A freestanding sheet of ZrTeHI (R3m, rhombohedral) (2 layers) was studied in LDA, where its theoretical smallest direct gap equals 0.636 eV.

Within HSE03, Cs2PbSn2Te4(010) surface (C2/m, monoclinic) (8.8 Å film) is found to have a theoretical smallest direct gap of 1.324 eV.

Within r²SCAN, ordered Si0.5Sn0.5(110) surface (P4_322, tetragonal) (8.5 Å film, hydrogen-capped) is found to have a theoretical smallest direct gap of 1.138 eV.

SrCa5O6(010) surface (C2/m, monoclinic) (15.4 Å film) was studied in HSE06, where its theoretical smallest direct gap equals 3.322 eV.